DFT results

We ran MACE-MPA-0 (machine-learned potential) on orthorhombic Lu2Co3Ru3B4 (Cmmm) (remark: doubtful: the cell and its end members may not have kept one structure) and found that its enthalpy of mixing ΔH_mix from the P6/mmm end members LuCo3B2 and LuRu3B2 is 16.03 meV atom⁻¹.